Simulation summary

When BiGeI6Rb (space group P312) is calculated with r²SCAN+D3(BJ) (remark: doubtful: it includes the strain energy of another functional's geometry), the heat of formation is -0.95 eV/atom.
We ran DFT-r2SCAN on Ti3FeRh2 intermetallic (space group P4/mmm) and found that its heat of formation is -0.61 eV/atom.